First-principles data

the RuAl(110)-supported Bi_3 cluster (bare support) (energetically preferred 3D or upright adsorption geometry) was studied in DFT-PBEsol (remark: the heaped form may be barely stable, or a saddle), where its smallest Bi-Bi separation within the cluster equals 2.90 Å, its nearest-neighbor distance to a surface Ru atom equals 2.61 Å, its net atomic charge summed over the cluster, Bader method equals 0.25 e, its ms of the cluster (Hirshfeld, net) equals 0.0 Bohr magnetons and its binding energy of the cluster to the surface, relative to the free cluster in the same frozen geometry (positive if bound) equals 4.92 eV.